{"formula": "TaPd9Sn2", "sg": "P4/mmm, no. 123", "case": "H_i", "xc": "DFT-r2SCAN", "binding energy for single-H insertion [eV]": -0.21, "volume change on inserting one H atom [Å3]": 2.4, "ΔM_tot of the cell on adding one H atom [Bohr magnetons]": 0.00}
{"formula": "AlSe", "sg": "R-3m", "xc": "DFT-HSE06", "computed bandgap energy [eV]": 1.73}
{"formula": "CuMg2InSe4", "sg": "I-42m, no. 121", "xc": "r²SCAN+rVV10", "B_0 [GPa]": 57}
{"formula": "Cu2SeBr", "sg": "I-42d", "case": "(100) surface", "xc": "r²SCAN+rVV10", "surface energy [J/m²]": 0.39}
{"formula": "Ca2NiPtP2", "sg": "Pmc2_1, no. 26", "case": "B_i", "xc": "DFT-r2SCAN", "binding energy for single-B insertion [eV]": -1.60, "volume change on inserting one B atom [Å3]": 19.2, "ΔM_tot of the cell on adding one B atom [Bohr magnetons]": 0.00}
{"formula": "Li4Fe5Ti2O12", "sg": "P2_1, no. 4", "xc": "r²SCAN+U", "rigidity modulus [GPa]": 73, "Young's modulus E [GPa]": 184}
{"formula": "Cu6InO8", "sg": "Fm-3m, no. 225", "xc": "DFT-r2SCAN", "B_0 [GPa]": 150}
{"formula": "La4Ir", "sg": "I4_1/amd, no. 141", "xc": "DFT-PBEsol", "theoretical density [g/cm3]": 7.54, "signed distance to the hull of all other phases (positive above) [meV per atom]": 38, "total DOS at the Fermi energy [per eV per atom]": 1.25}
{"formula": "BeGeSb2", "sg": "I-42d", "case": "interstitial Li", "xc": "the study of a defect (r²SCAN+rVV10, against HSE06's band edges)", "E_form (mid-gap Fermi level, growth conditions favoring the defect) [eV]": 0.64, "interstitial formation energy at mid-gap (elemental reference) [eV]": -0.38}
{"formula": "La16VSi11", "sg": "P-4", "xc": "DFT-PBEsol", "net spin moment [Bohr magnetons per atom]": 0.00}
{"formula": "MgZnSi2As4", "sg": "I-4", "case": "Mn on Si's site", "xc": "the study of a defect (r²SCAN, along one configuration coordinate)", "full width at half height of the defect luminescence band at 300 K [eV]": 0.15}
{"formula": "TlBSe3", "sg": "Cc", "xc": "r²SCAN+rVV10", "net spin moment [Bohr magnetons per atom]": 0.00}
{"formula": "kagome Fe3Sn2", "xc": "DFT-r2SCAN", "lowest E_f (antisite pair) [eV]": 2.15}
{"formula": "DyNiGe2", "sg": "Cmcm, no. 63", "xc": "DFT-r2SCAN", "remark": "4f levels left out", "computed bandgap energy [eV]": 0.00}
{"formula": "Ni7PdSi8", "sg": "P-1", "case": "interstitial Ne", "xc": "DFT-r2SCAN", "remark": "with the framework broken", "binding energy for single-Ne insertion [eV]": -5.43}
{"formula": "Sc3Ge2", "sg": "P4/mbm, no. 127", "xc": "DFT-r2SCAN", "Wulff shape elongation": 1.05, "equilibrium crystal shape (ECS) flatness": 1, "relative area of the most exposed facet family in the Wulff construction [%]": 38, "area-averaged γ of the equilibrium crystal shape (ECS) [J/m²]": 1.337, "formation energy at a particle size of 5 nm [eV/atom]": -0.631, "Wulff shape sphericity Ψ": 0.96}
{"formula": "SrAl2S4", "sg": "Cccm", "xc": "an optimally tuned hybrid with spin-orbit coupling", "computed bandgap energy [eV]": 6.01}
{"formula": "K2Cd2O3", "sg": "P21/c", "xc": "DFT-r2SCAN", "computed smallest direct band-gap energy E_g,dir [eV]": 1.07}
{"formula": "GeS2", "sg": "I-42d", "xc": "DFT-HSE06", "computed bandgap energy [eV]": 3.79, "lab value": "GeS2 (amorphous): optical gap 3.07 eV"}
{"formula": "Ba3In3Al2", "sg": "Cmcm, no. 63", "xc": "DFT-r2SCAN", "mean atomic volume [A^3/atom]": 32.9}
{"formula": "NdIr3Si2", "sg": "Imma, no. 74", "xc": "DFT-r2SCAN", "RMS Fermi velocity v_F,rms [10⁵ m/s]": 6.01, "unscreened plasma frequency along a [eV]": 4.81, "plasma frequency ω_p along b [eV]": 2.53, "ω_p (E ∥ c) [eV]": 2.65}
{"formula": "CsTbZnSe3", "sg": "Cmcm, no. 63", "case": "(110) slab", "xc": "DFT-r2SCAN", "surface energy [J/m²]": 0.41}
{"formula": "PbCd12Zn3Se16", "sg": "I-43m, no. 217", "xc": "r²SCAN+rVV10", "mean atomic volume [A^3/atom]": 27.7}
{"formula": "Zr6P2O", "sg": "C2/m", "case": "(001) surface", "xc": "DFT-r2SCAN", "surface energy [J/m²]": 1.95}